Computed values

DFT (r2SCAN) run on Ru (Fm-3m), in uniaxial strain normal to (100), lateral lattice held (remark: run without spin, though a magnetic state lies lower at the highest stress) finished: E_strain at tensile strain ε = 1.2% = 2.8 meV per atom, E_strain at tensile strain ε = 3% = 17.5 meV per atom, E_strain at tensile strain ε = 6% = 66.8 meV per atom